{"formula": "BaIrO3(001) surface", "sg": "C2/c", "case": "terminated by half a layer of Ir, with O beneath", "xc": "r²SCAN", "half the trace of the surface stress tensor (tensile positive) [N/m]": -0.9}
{"formula": "VAu5", "sg": "Cmmm", "case": "(001) surface, ending in half a plane of Au over VAu2", "xc": "r²SCAN", "half the trace of the surface stress tensor (tensile positive) [N/m]": 1.5}
{"formula": "Fe2NiPd(111) surface", "sg": "P4/mmm", "case": "Fe2NiPd-terminated, with Fe2NiPd beneath", "xc": "r²SCAN", "half the trace of the surface stress tensor (tensile positive) [N/m]": 1.9}
{"formula": "Hf2N(010) surface", "sg": "Pnnm", "case": "Hf-terminated, with N beneath", "xc": "r²SCAN", "half the trace of the surface stress tensor (tensile positive) [N/m]": 3.5}
{"formula": "rock-salt ScS", "sg": "Fm-3m", "case": "(100) surface, ending in ScS over ScS", "xc": "r²SCAN", "half the trace of the surface stress tensor (tensile positive) [N/m]": 2.1}
{"formula": "Nd2Te3(101) surface", "sg": "Pnma", "case": "Te-terminated, with Te and NdTe beneath", "xc": "r2SCAN+rVV10", "remark": "4f levels left out", "half the trace of the surface stress tensor (tensile positive) [N/m]": 0.9}
{"formula": "Cu4Si(110) surface", "sg": "I4/m", "case": "terminated by half a layer of Si, with Cu beneath", "xc": "r²SCAN", "half the trace of the surface stress tensor (tensile positive) [N/m]": 1.3}
{"formula": "Sr2Pt4Al3Sn(112) surface", "sg": "P-4m2", "case": "Al-terminated, with Pt beneath", "xc": "r²SCAN", "half the trace of the surface stress tensor (tensile positive) [N/m]": 1.3}